{"formula": "C49 TiSi2", "sg": "Cmcm", "case": "(001) surface, slab thickness = 3.6 Å", "xc": "DFT-PBEsol", "surface formation energy [J/m2]": 2.0}
{"formula": "anti-CdI2-type Ta2C", "case": "(10-10) surface, slab thickness = 13.4 Å", "xc": "SCAN", "remark": "doubtful: it includes the strain energy of another functional's geometry", "surface formation energy [J/m2]": 3.8}
{"formula": "Sr2N", "sg": "R-3m", "case": "(11-20) surface, 5.7 Å film", "xc": "DFT-PBE", "remark": "doubtful: it includes the strain energy of another functional's geometry", "surface formation energy [J/m2]": 0.6}
{"formula": "Zr2BC", "sg": "R-3m", "case": "(10-10) surface, 4.8 Å film", "xc": "PET-OMat-S (machine-learned potential)", "surface formation energy [J/m2]": 2.3}
{"formula": "NbRu2Al", "sg": "Fm-3m", "case": "(110) surface, 8.6 Å film", "xc": "DFT (r2SCAN)", "remark": "doubtful: it includes the strain energy of another functional's geometry", "surface formation energy [J/m2]": 2.8}
{"formula": "δ-TiH2", "sg": "Fm-3m", "case": "(110) surface, slab thickness = 13.9 Å", "xc": "WC", "remark": "doubtful: it includes the strain energy of another functional's geometry", "surface formation energy [J/m2]": 1.8}
{"formula": "Al3CoTaTi", "sg": "Amm2", "case": "(010) surface, slab thickness = 7.3 Å", "xc": "DFT (r2SCAN)", "surface formation energy [J/m2]": 2.2}
{"formula": "Al4Ag3", "sg": "C2/m", "case": "(100) surface, slab thickness = 11.4 Å", "xc": "EAM (force field)", "surface formation energy [J/m2]": 1.1}
{"formula": "TaTiCN", "sg": "R3m", "case": "(11-20) surface, slab thickness = 9.2 Å", "xc": "DFT (LDA)", "remark": "doubtful: it includes the strain energy of another functional's geometry", "surface formation energy [J/m2]": 3.4}
{"formula": "CuCaP", "sg": "P63/mmc", "case": "(11-20) surface, slab thickness = 8.0 Å", "xc": "DFT (r2SCAN)", "surface formation energy [J/m2]": 1.2}
{"formula": "C2Si", "sg": "P3m1", "case": "(11-20) surface, 8.8 Å film", "xc": "MACE-MPA-0 (machine-learned potential)", "surface formation energy [J/m2]": 1.2}
{"formula": "Zr2Si", "sg": "I4/mcm", "case": "(101) surface, slab thickness = 10.3 Å", "xc": "DFT-PBEsol", "surface formation energy [J/m2]": 2.2}